DFT results

compound  space group  case  theory  magnetic moment per atom [Bohr magnetons per atom]
orthorhombic Co2Te2ClBr  Pmm2  nanosheet, 1L  rVV10  0.0